Calculated properties

Q: What does HISS give for the (100) surface plane of tetragonal Hf₂Ni₂Sn (P4₂/mnm) (14.0 Å thin film)?
A: The work function is 3.80 eV.

Task: estimate the r²SCAN+rVV10 result for the (101̄0) surface plane of rhombohedral IrCo₂NiGa₄ (R3̄m) (4.7 Å thin film).
Answer: work function 4.60 eV

Q: What does PBEsol give for the (110) surface of Ru4Rh5 (I4/mmm) (11.3 Å film)?
A: The work function is 5.24 eV.

Task: estimate the PBEsol result for the (110) surface plane of monoclinic CoPdAs₆ (C2/m) (8.9 Å thin film).
Answer: work function 4.78 eV

Q: What does HSE06 give for the (10-10) surface of Hf6ZrTi2 (P6/mmm) (16.8 Å film)?
A: The work function is 3.31 eV.

Q: What does PBEsol give for a film, in (100) orientation, of LaIrSn₃ (thickness ≈ 10 Å, indices referred to the ordered cell, Cd substituted for the outermost Sn)?
A: The work function is 3.79 eV.

In experiments on CoS (P63/mmc), the work function is 4.21 eV (powder, UPS).
Q: What does LDA give for the (101̄0) surface plane of NiAs-type CoS (P6₃/mmc) (8.6 Å thin film)?
A: The work function is 5.48 eV.

Task: estimate the r2SCAN result for the (001) surface of Cu2In (Cmcm) (10.7 Å film).
Answer: work function 4.54 eV

Q: What does HSE06 give for Bi incorporated on the Te sublattice (next to 2 Hf and 1 Zr) in a sheet of HfZrS₂Te₂ (8.33% Bi doping) (remark: doubtful)?
A: The work function is 5.17 eV.

Task: estimate the optB86b-vdW result for the (001) surface of RhAsP (P21/c) (11.0 Å film).
Answer: work function 5.05 eV

Q: What does r2SCAN give for the (010) surface plane of monoclinic Y₃Au₂Ge₄ (C2/m) (4.4 Å thin film)?
A: The work function is 4.19 eV.

Task: estimate the PBEsol result for the (100) surface plane of orthorhombic Pd₄Sn (Fdd2) (7.2 Å thin film) (remark: doubtful: the cells may differ in a second way, such as a distortion that only some of them made, so their differences needn't come from the stated change).
Answer: work function 4.96 eV

Task: estimate the PBEsol result for the (010) surface plane of orthorhombic Sc₂ZrNiAu₂Al₃ (Amm2) (6.2 Å thin film).
Answer: work function 3.69 eV

Task: estimate the PBEsol result for the (101̄1) surface plane of rhombohedral NbMo₆ (R3̄m) (7.6 Å thin film).
Answer: work function 4.13 eV

Measurements on Li (bcc, Im-3m) find a work function of 2.93 eV (298 K).
Task: estimate the BLYP result for the (0001) surface plane of 9R Li (R3̄m) (14.9 Å thin film).
Answer: work function 2.84 eV

Q: What does PBEsol give for the (100) surface plane of tetragonal Ru₂CuO₆ (P4₂/mnm) (6.7 Å thin film)?
A: The work function is 6.18 eV.

Q: What does PBEsol give for the (100) surface of NiAg2Cu4 (I4mm) (4.1 Å film) (remark: doubtful: the cells may differ in a second way, such as a distortion that only some of them made, so their differences needn't come from the stated change)?
A: The work function is 4.40 eV.

Q: What does r2SCAN give for the (110) surface plane of monoclinic Pd₄CuIn (C2/m) (10.4 Å thin film)?
A: The work function is 4.67 eV.

Task: estimate the MGGAC result for the (10-10) surface of ReB2-type RuB2 (P63/mmc) (7.5 Å film).
Answer: work function 4.91 eV

Task: estimate the optB86b-vdW result for the (110) surface plane of cubic MnAl (Pm3̄m) (14.4 Å thin film).
Answer: work function 4.64 eV

Q: What does r2SCAN give for the (110) surface plane of tetragonal Co₃Cu (P4/mmm) (3.5 Å thin film)?
A: The work function is 4.56 eV.

Task: estimate the r2SCAN result for a film, in (100) orientation, of Y₂Pd₂In (approx. thickness 8 Å, Cu instead of the outermost Pd).
Answer: work function 3.32 eV

Q: What does HISS give for the (001) surface of Sc6Ru5Co (Immm) (20.0 Å film)?
A: The work function is 4.13 eV.

Q: What does PBEsol give for the (112̄0) surface plane of hexagonal Hf₂CSi (P6₃/mmc) (6.5 Å thin film)?
A: The work function is 3.35 eV.

Q: What does MS-B86bl give for the (001) surface plane of tetragonal AuAg₄ (I4/mmm) (10.3 Å thin film) (remark: doubtful)?
A: The work function is 4.00 eV.

Task: estimate the vdW-DF-cx result for the (001) surface plane of tetragonal SrMg₄ (I4/m) (10.6 Å thin film).
Answer: work function 2.41 eV

Q: What does PBEsol give for the (112̄0) surface plane of hexagonal CaZnSi (P6₃/mmc) (6.3 Å thin film)?
A: The work function is 4.14 eV.

Task: estimate the PBEsol+D3(BJ) result for a two-dimensional (2D) nanosheet of monoclinic GeSeTe (C2/m) (1-layer slab).
Answer: work function 4.71 eV

Q: What does optPBE-vdW give for the (112̄0) surface plane of rhombohedral SrAgIn₂ (R3̄m) (4.7 Å thin film)?
A: The work function is 3.85 eV.

Q: What does HSE06 give for a (100) film of Ti2In5 (about 10 Å thick, with Ga for the outermost In) (remark: doubtful)?
A: The work function is 3.69 eV.

Q: What does r2SCAN give for the (101̄0) surface plane of hexagonal ZrOsAs (P6̄2m) (17.0 Å thin film)?
A: The work function is 3.76 eV.

Task: estimate the r2SCAN result for a film, in (112̄0) orientation, of ordered Ba₀.₅Sr₀.₅F (thickness ≈ 9 Å, indices referred to the ordered cell, Ca substituted for the outermost Ba).
Answer: work function 2.38 eV